Computed values

We ran hybrid DFT (HSE06) on RaSr₂SeBr₄ [I4/mcm, no. 140] and found that its calculated E_gap is 3.72 eV. We ran DFT (r2SCAN) on layered LiTiO2 [R-3m] (no spin) and found that its calculated E_gap is 0.00 eV.